When YHf<sub>2</sub>Zr [Pmm2, #25] (ε_[001] = +1.2%, uniaxial) is calculated with PET-MAD-S 1.6 (machine-learned potential), the mean atomic volume is 25 A^3/atom.

When BaAlSiH [P3m1] is calculated with PET-MAD-S 1.6 (machine-learned potential), the mean atomic volume is 21 A^3/atom.

We ran GGA-PBEsol on BaSrHf2O6 [P4/mmm] (-3% biaxial strain in the (001) plane) and found that its mean atomic volume is 13 A^3/atom.

We ran PET-OMat-S+D3(BJ) (machine-learned potential) on MoSeTe [R3m, #160] ((0001) in-plane biaxial strain of +1%) and found that its mean atomic volume is 22 A^3/atom.

We ran HSEsol on 6H-germanium carbide (P63mc before relaxation) and found that its calculated bandgap energy is 2.8 eV.

We ran MACE-MPA-0 (machine-learned potential) on RhCuAl [P3m1] and found that its lowest zone-center optical phonon frequency (negative if imaginary) is 90.55 cm⁻¹.

When In<sub>2</sub>AlSb<sub>2</sub>As [P3m1, #156] is calculated with DFT-LDA, the B<sub>0</sub> is 53 GPa.

We ran PBE0 on Zn2SSe [P-4m2] and found that its calculated minimum direct band gap is 3.267 eV.

We ran GGA-PBEsol on Mn<sub>3</sub>AuZn<sub>2</sub> [P-3m1, #164] and found that its average DOS within approximately ±0.2 eV of the Fermi level is 0.793 states/eV per atom, its spin polarization near the Fermi level is -52.60 % and its largest atomic spin magnetic moment is 3.343 μ_B.

We ran r²SCAN on ZrMoSi<sub>4</sub> [P2, #3] and found that its mean atomic volume is 15 A^3/atom.

When Pb3CGe2 [P3m1] is calculated with GGA-PBE, the C<sub>33</sub> is 80.56 GPa and the C<sub>44</sub> is 18.49 GPa.

We ran PBE+D3(BJ) on V<sub>2</sub>SeTe<sub>3</sub> [P-3m1, #164] (lattice parameters set to W<sub>2</sub>SeTe<sub>3</sub> values) and found that its average distance from each atom to its closest neighbor is 2.615 Å and its mean distance d<sub>avg</sub> of the 6 nearest atoms from the V site is 2.634 Å.

When Mg<sub>4</sub>GeHfO<sub>8</sub> [P3m1, #156] is calculated with MACE-MPA-0 (machine-learned potential) (remark: without LO-TO splitting), the maximum zone-center phonon frequency (no LO-TO splitting) is 724 cm⁻¹.

We ran GGA-PBE on RhCo [P-6m2, #187] and found that its lowest zone-center optical phonon frequency (negative if imaginary) is 150.4 cm⁻¹.

We ran PBE+D3(BJ) on Al<sub>2</sub>GaNSb<sub>2</sub> [P3m1, #156] and found that its calculated bandgap energy is 0.0 eV.

We ran SCAN on FePtNi<sub>6</sub> [Pmm2, #25] ((010) in-plane biaxial strain of +2%) and found that its average DOS within approximately ±0.2 eV of the Fermi level is 1.013 states/eV per atom, its spin polarization near the Fermi level is -69.77 % and its largest atomic spin magnetic moment is 3.203 μ_B.

We ran GGA-PBEsol on Hf2Pt2S7Se [Cm] and found that its effective mass of electrons is 0.41 m_e.

We ran GGA-PBEsol on SnSi3 [Fmm2] (-1.5% biaxial strain in the (010) plane) and found that its mean atomic volume is 24 A^3/atom.

We ran DFT-LDA on CrGa<sub>4</sub> [C2/m, #12] ((001) in-plane biaxial strain of +1%) and found that its average DOS within approximately ±0.4 eV of the Fermi level is 0.500 states/eV per atom and its largest atomic spin magnetic moment is 3.064 μ_B.

When Al<sub>3</sub>PAsSb [Imm2, #44] is calculated with GGA-PBE (remark: doubtful), the ε(0) is 12.

When Mn<sub>2</sub>FeCo [Pmm2, #25] is calculated with GGA-PBE (remark: doubtful), the mean atomic volume is 10 A^3/atom.

We ran rigid-ion Morse (force field) on BaTiO3 [Amm2] (-2.4% biaxial strain in the (100) plane) (remark: doubtful) and found that its strain energy is 10.49 meV per atom and its average in-plane stress (tensile positive) is -5.650 GPa.

We ran vdW-DF2 on HTaO3 [R-3c] and found that its mean atomic volume is 10 A^3/atom.

We ran GGA-PBEsol on half-Heusler TiNiGe (remark: without LO-TO splitting) and found that its maximum zone-center phonon frequency (no LO-TO splitting) is 289 cm⁻¹.